First-principles data

r²SCAN with semicore states gives an O atom (bonded to 2 In and 1 Ga at 1.81 to 2.12 Å) in amorphous InGaZnO₄ generated with a cooling rate of 3 K/ps (quenched, defect-free, sample ID 1) (remark: such values missed their lab check; a learned potential made the glass) a ¹⁷O quadrupole coupling C_Q (eQV_zz/h) of 4.90 MHz.